First-principles data

When neutral antisite arsenic on the gallium sublattice (site 2 of 2) in ordered Ga₀.₇₅Al₀.₂₅As (space group Amm2, orthorhombic) (32-atom host supercell) is calculated with GGA-PBEsol, the mean outward relaxation of the nearest neighbours around the defect is 0.123 Å and the maximum host-atom displacement Δr_max is 0.143 Å.